Task: estimate the r2SCAN+rVV10 result for AgSn2SbSe4 (space group P2/m).
Answer: density of states at the Fermi level 0.13 per eV per atom